Simulation summary

Within DFT (LDA), CdZnO2 (space group P-4m2) (-2.4% biaxial strain in the (001) plane) is found to have an average volume per atom of 13 Å³/atom.
Within PET-OMAD-S (machine-learned potential), ZnSiN2 (zinc silicon nitride) (space group P3m1, no. 156) (+1.2% (0001) biaxial strain) (remark: without LO-TO splitting) is found to have a highest phonon wavenumber at q = 0 (without LO–TO splitting) of 1030 cm^-1.